Ag2Cl6GeSn [R3, rhombohedral] by SevenNet-0 (machine-learned potential) → cell volume per atom 29 Å^3/atom
niobium digermanide (NbGe2) [I4/mmm, tetragonal] by HSE06 hybrid DFT → cell volume per atom 16 Å^3/atom
AsGaInSb [P3m1, trigonal] by DFT (PBEsol) → cell volume per atom 28 Å^3/atom
AgSc4Zr [P4/mmm, tetragonal] by DFT (PBEsol) → intrinsic resistivity at 300 K 80 micro-ohm cm